DFT results

At the SevenNet-0+D3(BJ) (machine-learned potential) level, Mg2PBr in R3m, No. 160 shows an elastic stiffness coefficient c11 of 58.40 GPa, an elastic stiffness coefficient c12 of 40.45 GPa, an elastic stiffness coefficient c13 of 16.05 GPa, an elastic stiffness coefficient c33 of 6.76 GPa and an elastic stiffness coefficient c44 of 4.92 GPa.